Computed values

LC-ωPBE-D3(BJ)/SMD//B3LYP-D4 predicts that the aqueous cleavage of the Si-N bond of Si(CH3)3-NHSiH3 (a cluster model of SiCN) by water (helped by NH3) (3 further explicit waters, etchant at 1 mol/L, associative path) (remark: this method missed its lab check; ωB97M-V's Si-N barriers are far below those from measured etch rates) has a ΔG‡(25 °C, largest rise from reactants or any earlier minimum) of 115.8 kJ mol⁻¹ and a log10 of the per-bond transition state theory rate in s⁻¹ at 25 °C in 1 M etchant of -7.5.

binary-encounter-Bethe (BEB) theory on G0W0 levels//ωB97X-D3(BJ) predicts that gaseous SiBr(NMe2)2 (name: bromobis(dimethylamido)silicon) (remark: not checked against measurements) has an electron ionization (EI) cross-section peak energy of 68 eV.

r2SCAN with HSE06 band edges predicts that calcium replacing gallium in Ga<sub>7</sub>AlAs<sub>8</sub> (F-43m, cubic) (ordered alloy, 24g Wyckoff site, 4-fold As coordination, average bond length 2.46 Å) (remark: this method missed its lab check) has a highest stable defect charge state of 0.00 e and a lowest stable charge state of -1 e.

HSE06 on r2SCAN+rVV10 geometries gives monoclinic (P21/c) HfO2 with La on 3.12% of the cation sites and P on 3.12% of the cation sites (stress-free, one quasi-random Hf30LaPO64 cell) (remark: not checked against measurements) a theoretical E<sub>g</sub> (counting any defect levels) of 5.90 eV.

RPBE on rescaled r2SCAN geometries predicts that the substitutional-interstitial Ta-N pair (Ta on the Mo site) in Mo (Im-3m, cubic) (108 atoms in the defect-free supercell) (remark: not checked against measurements; only an order of magnitude, with no vibrational entropy) has a base-10 logarithm of the mass-action constant for pair formation at 100 °C (dilute solution, concentrations per host atom) of 3.8 and a base-10 logarithm of the mass-action constant for pair formation at 400 °C (dilute solution, concentrations per host atom) of 2.4.

binary-encounter-Bethe (BEB) theory on G0W0 levels//ωB97X-D3(BJ) predicts that gaseous AlCl3(OH2) (name: aquatrichloroaluminium) (remark: this method missed its lab check) has a σ<sub>max</sub> (total electron-impact ionization) of 15.2 Å².

B3LYP-D4/C-PCM gives the second transition state in the aqueous cleavage of the Si-C bond of SiF3-CH2Si(OH)3 (a cluster model of SiC or SiCO) by water (3 further explicit waters, in pure water, associative path; at this point: Si-C breaks and 2 H transfers) a Si–C(leaving group) distance of 1.962 Å and an imaginary frequency magnitude of 188 cm-1.

HSE06 on r2SCAN geometries gives substitutional Be on the Ga site at the Ga-core vacancy-type Frank partial in GaAs (F-43m, cubic) (b = 1/3⟨111⟩, line direction ⟨110⟩, stacking fault on (111), lowest-energy core structure found, one defect per 16.0 Å of dislocation line) (remark: not checked against measurements) a thermodynamically stable defect charge state at the core, midgap Fermi level of -1 e and a most stable charge state in the bulk with the Fermi level at mid-gap of -1 e.

HSE06 on r2SCAN geometries predicts that a Zn atom (bonded to 4 O; 3.88 Å from the defect) at an O vacancy with one H 3.9 Å away (charge -1; as H on metal; the missing O was bonded to 3 Ga; the metals nearest to the vacant site are Ga at 1.3 Å, Ga at 1.5 Å, Zn at 1.8 Å, Zn at 3.2 Å and Zn at 3.3 Å) in amorphous Ga-Zn oxide (Ga:Zn = 1:1) (remark: such values missed their lab check; a learned potential made the glass; metals trap two of the electrons) has a ⁶⁷Zn NMR quadrupolar coupling parameter C_Q of 23.1 MHz.

r2SCAN molecular dynamics predicts that the recoil ejection of Hf from the surface of initially bare monoclinic HfO2(-111), then modified (O replaced by 2 Br: 3.1 per nm²) (kick along the outward normal to the Hf atom, which has 5 Hf-O and 2 Hf-Br bonds to the surface and lies 2.43 Å below the highest atom, 1.31 nm² cell at 0 K, one trajectory after a recoil of 18.24 eV, the departing fragment being the kicked atoms with any ligands that hung on them, less any that have broken away) (remark: may be off, as the trajectory didn't conserve energy well) has a force opposing the fragment's departure at 172.72 fs of 2.44 eV/Å, a force opposing the fragment's departure at 271.72 fs of -3.93 eV/Å, a force opposing the fragment's departure at 316.24 fs of 1.15 eV/Å and a force opposing the fragment's departure at 365.6 fs of -0.78 eV/Å.

r²SCAN gives Ar at the Σ5 (310)[001] symmetric tilt grain boundary in fcc Cu (one solute atom per 0.81 nm²) (remark: this method missed its lab check) a minimum segregation energy over all sites, relative to a substitutional site in bulk Cu (negative if bound) of -1.70 eV.

ωB97M-V/SMD//B3LYP-D4 predicts that Ge–Ge bond rupture on HF<sub>2</sub>⁻ attack in aqueous medium (germanium represented by the cluster Ge(GeH<sub>3</sub>)(OH)<sub>2</sub>–GeH<sub>3</sub>) (1 M etchant, no further explicit water, associative path) (remark: this method missed its lab check; the change with temperature is unreliable; with so few waters the barrier may be far off; ωB97M-V's barriers for Ge and SiGe are far above those from measured etch rates) has a ΔG‡(80 °C, largest rise from reactants or any earlier minimum) of 108.4 kJ mol⁻¹ and a log10 of the per-bond transition state theory rate in s⁻¹ at 80 °C in 1 M etchant of -3.2.

r2SCAN on HSE06 geometries predicts that Li on Al's site next to S on N's site in wurtzite AlN (P63mc) (charge +2, spin 3/2, about C3v symmetry, nucleus: Al with 4 N at 1.85 to 1.94 Å and 1 Li at 2.58 Å, 1.94 Å from the atom with the most spin, mean of 3 alike) (remark: the ground state is unsure) has a ²⁷Al quadrupolar coupling constant of 8.07 MHz and a spin density integrated over the atom's Voronoi cell of 0.003 electrons.

r²SCAN predicts that the 4H polytype of SiC (P6₃mc) with beryllium substituted for 2.78% of its carbon atoms (1.3×10²¹ dopants per cm³) (ordered neutral k-site dopants, 4 Si neighbors, undoped-host lattice (r2SCAN), site sym. 3m, w/o SOC) (remark: not checked against measurements; another form is close in energy, and other methods may prefer it; the valence band edge is ill-defined) has a theoretical mean position of the second-lowest majority-spin-channel impurity band within the gap with respect to the valence-band top of 0.60 eV, a theoretical E<sub>min</sub> − E<sub>VBM</sub> of the second-lowest majority-spin impurity band in the gap of 0.30 eV, a theoretical maximum energy of the second-lowest majority-spin in-gap impurity band above the VBM of 0.83 eV, an occupation of the second-lowest majority-spin in-gap impurity band of 100 %, a localisation on Be of the next-to-lowest majority-spin impurity band in the gap of 25 % and a 2nd-lowest majority-spin in-gap IB weight on Be's neighbors of 26 %.

r²SCAN predicts that a sulfur–carbon defect pair (S<sub>Ge</sub>–C<sub>Ge</sub>) in α-Ge (C3v-symmetric defect of charge 0, computed at the measured unit-cell dimensions) has a C–Ge separation averaged over 3 neighbours of the defect's carbon atom (64-site supercell, single-k-point sampling) of 1.947 Å, a S–Ge separation averaged over 3 neighbours of the defect's sulfur atom (64-site supercell, single-k-point sampling) of 2.405 Å and a net μ<sub>spin</sub> of 0 Bohr magnetons.

r²SCAN gives Se-doped GaSb (F-43m, 6.25% of Sb sites substituted, 1.1×10²¹ cm⁻³) (ordered doping with neutral centers, lattice parameters constrained to undoped r2SCAN+rVV10 values, excluding spin-orbit coupling) (remark: the same calculation in HSE06 missed its lab check; the Fermi level is uncertain; the sampled k-points may miss some valleys) an E<sub>F</sub> − E<sub>V</sub> of 1.082 eV and an upward shift of the absorption onset energy of 0.631 eV.